DFT results

r²SCAN on r²SCAN+rVV10 geometries gives a surface Ru atom (bonded to 9 Ru, and to Cl of the adsorbate; level with the adsorbate-free surface's top heavy atom; one of 3 alike) beside reacted AlCl3 (split into AlCl2 (on Ru) and Cl (on Ru)) on bare Ru(0001) (coverage 0.99 per nm²) (remark: other products may be lower) a ground-state Bader charge of Ru of 0.08 e and a Bader charge of Ru with the core hole (hole charge included) of -0.20 e.